Computed values

gas-phase dissociative electron attachment e⁻ + CrO2H(NMe2) → Cr(O)H(NMe2) + O⁻ by r2SCAN-D4//ωB97X-D3(BJ) (remark: not checked against measurements; the double hybrid and the other functionals disagree) → thermochemical threshold Eth(0 K) 4.36 eV
gas-phase dissociative ionization e⁻ + MnCp(C2H4)(CO)2 → MnCp(CO)2 + C2H4⁺ + 2 e⁻ by B2GP-PLYP-D3(BJ)//ωB97X-D3(BJ) (remark: not checked against measurements; the double hybrid and the other functionals disagree; a ground state's spin is unsure; spin-contaminated) → thermochemical threshold Eth(0 K) 12.61 eV
gas-phase ion-pair formation e⁻ + Ti(MeCp)H3 → Ti(MeCp)H2⁺ (rearranged) + H⁻ + e⁻ by PBE0-D3(BJ)//ωB97X-D3(BJ) (remark: not checked against measurements) → thermochemical threshold Eth(0 K) 7.87 eV
gas-phase dissociative electron attachment e⁻ + GaCl2(OiPr) → GaCl(OiPr) + Cl⁻ by CCSD(T)//ωB97X-D3(BJ) (remark: not checked against measurements) → thermochemical threshold Eth(0 K) 0.75 eV